PBEsol run on tetragonal Co2 Pd1 Ti1 (P4mm) finished: magnetic moment per atom = 0.89 μ_B/atom